Calculated properties

compound, symmetry, functional, result
tetragonal Au₃Pd₄Fe, "P4/mmm, tetragonal", r2SCAN meta-GGA, incompressibility 171 GPa
orthorhombic Mn₆CrV₅, "Immm, orthorhombic", r2SCAN meta-GGA, "volume dependence of the magnetic moment, ∂ln m/∂ln V 1.45; B 90.3 GPa"
monoclinic Au₂BaSbAs, "P2₁/m, monoclinic", r2SCAN+rVV10, elastic tensor component C46 -1.9 GPa
tetragonal ZnIrZr₄, "I422, tetragonal", r2SCAN meta-GGA, minimum iridium–zinc bond distance d_min 2.67 Å; minimum zirconium–iridium bond distance d_min 2.84 Å
cubic Ni₄Cu₃YO₁₂, "Im3̄, cubic", r2SCAN+U, unscreened Drude plasma energy 2.56 eV; solar absorptance αs (opaque) 61 %; VLT (10 nm film) 56 %; ⟨ε2^inter⟩ (800–2500 nm) 14
triclinic CuCeRb₂F₈, "P1̄, triclinic", r2SCAN+U, magnitude of e²qQ/h at the Cu site 79.4 MHz; frequency of the uppermost Cu NQR line 39.8 MHz
tetragonal PdCu₂GeSe₄, "I4̄2m, tetragonal", r2SCAN meta-GGA, copper 3d occupation number per atom 9.7; centre of gravity of the occupied Cu 3d states with respect to the Fermi energy -2.47 eV; palladium 4d occupation number per atom 9.1; centre of gravity of the occupied Pd 4d states with respect to the Fermi energy -2.44 eV; germanium 4s occupation number per atom 1.4; centre of gravity of the occupied Ge 4s states with respect to the Fermi energy -9.75 eV
BaAuO2, C2/m, r2SCAN meta-GGA, effective electron mass at 19° to the a* axis 0.83 m0; electron effective mass along b 2.9 m0; effective mass of electrons at an angle of 19° to the crystallographic c axis 4.0 m0